Q: What does r²SCAN give for Ti2V4O9 in P-3c1 (element: O, face: (0 1 2))?
A: The surface oxygen vacancy formation energy is 5.53 eV.